{"compound": "Sc3NiGa3Ge2", "space_group": "P-62m", "method": "MACE-MPA-0 (machine-learned potential)", "min. optical phonon freq. at Γ (imag. as negative) [cm⁻¹]": 93.32}